DFT results

formula, space group, functional, VB1–VB2 splitting [eV]
TbLa2K3Se6, C2/m, r²SCAN+rVV10, 0.00
CaTiO3, P21/c, r²SCAN, 0.00
SrGa2As2, P2/m, r²SCAN, 0.38
NbO5P, Pna2_1, r²SCAN, 0.00
KSb4F13, I4/m, r²SCAN+rVV10, 0.05
Tl5BiS4, C2/m, r²SCAN+rVV10, 0.34
CaGa2Te4, I422, r²SCAN+rVV10, 0.06
HoNaK2Cl6, P2_1/c, r²SCAN+rVV10, 0.00
ZrNa2GeS5, Cmc2_1, r²SCAN, 0.00
NaRbTeBr6, P312, r²SCAN+rVV10, 0.31
Nb13CuO33, C2/m, r²SCAN, 0.06
RbCuTiSeS2, P21/m, r²SCAN, 0.09
CuNa4KO2Se, P4/mmm, r²SCAN, 0.00
IrTlCs2I6, Fm-3m, r²SCAN+rVV10, 0.00
Tb2O2(CO3), Cmcm, r²SCAN, 0.08
Ag2P2O5F2, C2/c, r²SCAN+rVV10, 0.00